•Si≡O3 defect near the interface of SiO₂ on Si-strained Si₀.₇₅Ge₀.₂₅(110), 4.3 Å into the amorphous SiO2 from interface 2, total charge 0, reaction: Si• + NH3 → Si-NH2 + H
functional: r2SCAN+rVV10
remark: one path at one site in one model; the bonds that change differ from those named; an end point may not be fully relaxed; not checked against measurements
saddle-point energy relative to the neutral dangling bond and NH₃ at infinite separation: -0.15 eV

trivalent silicon defect bonded to three carbon atoms near the interface of SiO₂ on the polar faces of 4H-SiC, 0.8 Å into the 4H-SiC from interface 1, the Si face, (0001), of 4H-SiC against SiO2, total charge 0, reaction: Si• + NH3 → Si-NH2 + H
functional: HSE06 hybrid DFT
remark: one path at one site in one model; an end point may not be fully relaxed; more than one step, with one saddle converged; not checked against measurements
saddle-point energy relative to the neutral dangling bond and NH₃ at infinite separation: 2.58 eV

•Si≡O_3 centre near the Si(001)/SiO₂ interface (model 2), 2.6 Å into the amorphous SiO2 from interface 1, total charge 0, reaction: Si• + NH3 → Si-NH2 + H
functional: HSE06 hybrid DFT
remark: one path at one site in one model; the released atom ends up bonded, not free; an end point may not be fully relaxed; a higher saddle may be missing; more than one step, with one saddle converged; not checked against measurements
saddle-point energy relative to the neutral dangling bond and NH₃ at infinite separation: 0.99 eV

near-interface Si dangling bond (back bonds: 2 Si, 1 O) in a HfO₂/SiO₂/Si(001) stack, 0.6 Å into the Si from interface 1, the upper (001) face of Si against SiO2, total charge 0, reaction: Si• + NH3 → Si-NH2 + H
functional: LC-ωPBE
remark: one path at one site in one model; the bonds that change differ from those named; the released atom ends up bonded, not free; may include a change elsewhere in the stack; not checked against measurements
saddle-point energy relative to the neutral dangling bond and NH₃ at infinite separation: 0.81 eV

Ga dangling bond with two As and one O back-bond near the Al₂O₃/Ga-terminated GaAs(001) interface, 0.5 Å into the GaAs from interface 2, the lower cation-terminated (001) face of GaAs against Al2O3, total charge 0, reaction: Ga• + NH3 → Ga-NH2 + H
functional: LC-ωPBE
remark: one path at one site in one model; the released atom ends up bonded, not free; not checked against measurements
saddle-point energy relative to the neutral dangling bond and NH₃ at infinite separation: 1.03 eV
relative energy of the final state (zero: separated neutral dangling bond and NH₃ gas molecule): 0.38 eV

trivalent silicon defect (neighbors: 2 Ge + 1 O) near the interface of Si-lattice-matched strained Si₀.₇₅Ge₀.₂₅(001) with a HfO₂-on-SiO₂ dielectric, 0.4 Å into the Si0.75Ge0.25 from interface 4, the lower (001) face of Si0.75Ge0.25 against SiO2, total charge 0, reaction: Si• + NH3 → Si-NH2 + H
functional: HISS
remark: one path at one site in one model; the bonds that change differ from those named; the released atom ends up bonded, not free; a doubtful saddle; no saddle lies above both ends; not checked against measurements
saddle-point energy relative to the neutral dangling bond and NH₃ at infinite separation: 0.26 eV

threefold-coordinated Si atom bonded to two N and one O, close to the Si₄O₅N₂/Si(001) interface, 1.9 Å into the amorphous Si4O5N2 from interface 1, total charge 0, reaction: Si• + NH3 → Si-NH2 + H
functional: HISS
remark: one path at one site in one model; the bonds that change differ from those named; the released atom ends up bonded, not free; not checked against measurements
saddle-point energy relative to the neutral dangling bond and NH₃ at infinite separation: 0.50 eV
relative energy of the final state (zero: separated neutral dangling bond and NH₃ gas molecule): -1.01 eV